Simulation summary

DFT-r2SCAN predicts that ScIrCoIn (110) (space group F$\bar{4}$3m, No. 216) (film 6.7 angstroms in thickness) has a surface energy σ of 1.8 J m-2.

DFT-PBEsol predicts that Mn$_4$LiCo$_7$Si$_4$ (space group Immm, No. 71) (closely spaced impurity pair) has a mean density of states in a window of roughly ±0.4 eV centred on E$_F$ of 0.402 states/eV per atom, an electron spin polarization in an energy window around E$_F$ of 60.87 %, a total spin magnetic moment of the cell of 36.01 Bohr magnetons, a largest atomic spin magnetic moment of 2.922 Bohr magnetons and a binding energy E$_b$ of the defect pair (negative for attraction) of 0.304 eV.